DFT results

formula & space group & system & method & remark & result \\
\hline
Ni2GeSi & - & (100) film, about 9 Å thick, with Ti for the outermost Ge & PBEsol & - & average distance from each atom to its closest neighbor 2.336 Å; thickness between the outermost atoms 7.846 Å; separation between a replacement atom and the closest atom in the rest of the thin film 2.475 Å \\
tantalum pentoxide (Ta$_{2}$O$_{5}$) & Cmmm, orthorhombic & (010) surface, slab thickness = 19.5 Å & PBEsol & - & average distance from each atom to its closest neighbor 1.932 Å; film thickness t from the outermost nuclear positions 17.52 Å; shortest interatomic distance d$_{min}$ 1.880 Å \\
anatase-type zirconia & - & (001) surface, slab thickness = 16.2 Å & PBE & - & average distance from each atom to its closest neighbor 2.078 Å; film thickness t from the outermost nuclear positions 14.42 Å; shortest interatomic distance d$_{min}$ 2.072 Å \\
Al$_{2}$AsSb & P3m1, trigonal & (11-20) surface, slab thickness = 6.3 Å & r²SCAN & - & average distance from each atom to its closest neighbor 2.488 Å; film thickness t from the outermost nuclear positions 4.875 Å; shortest interatomic distance d$_{min}$ 2.408 Å \\
rock-salt lead sulfide & - & (001) surface, slab thickness = 8.9 Å & PBEsol & - & average distance from each atom to its closest neighbor 2.850 Å; film thickness t from the outermost nuclear positions 5.726 Å; shortest interatomic distance d$_{min}$ 2.838 Å \\
L12 PtAu$_{3}$ & Pm-3m, cubic & (111) surface, slab thickness = 7.0 Å & PBEsol & - & average distance from each atom to its closest neighbor 2.826 Å; film thickness t from the outermost nuclear positions 4.733 Å; shortest interatomic distance d$_{min}$ 2.795 Å \\
MoAsI & R3m, rhombohedral & 2D sheet, 3-layer-thick film & PBE+D3(BJ) & - & average distance from each atom to its closest neighbor 2.628 Å; thickness between the outermost atoms 16.37 Å; average layer spacing d$_{avg}$ 6.387 Å \\
β-quartz beryllium fluoride & - & (10-11) surface, slab thickness = 10.0 Å & r²SCAN & - & average distance from each atom to its closest neighbor 1.501 Å; film thickness t from the outermost nuclear positions 8.358 Å; shortest interatomic distance d$_{min}$ 1.426 Å \\
In$_{3}$AlP$_{4}$ & Cm, monoclinic & (010) surface, slab thickness = 6.2 Å & PBE & - & average distance from each atom to its closest neighbor 2.462 Å; film thickness t from the outermost nuclear positions 4.695 Å; shortest interatomic distance d$_{min}$ 2.340 Å \\
TaVO$_{4}$ & Cmmm, orthorhombic & (010) surface, slab thickness = 13.5 Å & PBE & - & average distance from each atom to its closest neighbor 1.969 Å; film thickness t from the outermost nuclear positions 12.80 Å; shortest interatomic distance d$_{min}$ 1.915 Å \\
Fe2O3 & R-3c & (0001) surface, 4.4 Å film & PBEsol & doubtful & average distance from each atom to its closest neighbor 1.781 Å; film thickness t from the outermost nuclear positions 3.156 Å; shortest interatomic distance d$_{min}$ 1.758 Å \\
KMgBi & - & (100)-oriented film, film thickness ~7 Å, plane indexed on the ordered lattice, Tl replacing the outermost K atoms & PBEsol & - & average distance from each atom to its closest neighbor 3.020 Å; thickness between the outermost atoms 5.338 Å; separation between a replacement atom and the closest atom in the rest of the thin film 3.348 Å \\